DFT results

Ti2CrAg (space group P4/mmm)
functional: DFT-PBEsol
C13: 120.5 GPa
C33: 148.0 GPa
C44: 33.57 GPa
isotropic Poisson ratio (VRH): 0.388
polycrystalline longitudinal elastic wave velocity vl: 5.124 km/s
vt (polycrystal): 2.192 km/s

ordered Hg0.25Zn0.75S (space group R3m)
functional: DFT-PBEsol
C13: 48.28 GPa
C33: 135.9 GPa
C44: 24.67 GPa
isotropic Poisson ratio (VRH): 0.330
polycrystalline longitudinal elastic wave velocity vl: 4.556 km/s
vt (polycrystal): 2.295 km/s

Co2NiAl2 (space group R3m)
functional: DFT-PBEsol
C13: 91.77 GPa
C33: 345.1 GPa
C44: 77.94 GPa
highest spin moment of any atom: 0.954 μB
isotropic Poisson ratio (VRH): 0.312
polycrystalline longitudinal elastic wave velocity vl: 6.532 km/s

TlAlF6 (space group R-3)
functional: hybrid DFT (HSE06)
C13: 25.65 GPa
C33: 86.08 GPa
C44: 46.45 GPa
isotropic Poisson ratio (VRH): 0.091
polycrystalline longitudinal elastic wave velocity vl: 3.448 km/s
vt (polycrystal): 2.312 km/s

Ca4SbAsBr2 (space group I-4m2)
functional: DFT (r2SCAN)
C13: 16.49 GPa
C33: 30.37 GPa
C44: 17.81 GPa
isotropic Poisson ratio (VRH): 0.234
polycrystalline longitudinal elastic wave velocity vl: 4.002 km/s
vt (polycrystal): 2.357 km/s

SnCdS2 (space group P-3m1), at the lattice parameters of SnHgS2
functional: DFT (r2SCAN)
C13: 4.36 GPa
C33: 12.73 GPa
C44: 1.27 GPa
isotropic Poisson ratio (VRH): 0.316

NaLiTa2S4 (space group P-3m1)
functional: DFT-PBEsol
C13: 43.22 GPa
C33: 143.5 GPa
C44: 49.12 GPa
isotropic Poisson ratio (VRH): 0.227
polycrystalline longitudinal elastic wave velocity vl: 5.076 km/s
vt (polycrystal): 3.016 km/s

Co4AgAl5 (space group P4/mmm)
functional: DFT (r2SCAN)
C13: 123.8 GPa
C33: 203.8 GPa
C44: 108.1 GPa
highest spin moment of any atom: 0.618 μB
isotropic Poisson ratio (VRH): 0.262
polycrystalline longitudinal elastic wave velocity vl: 6.499 km/s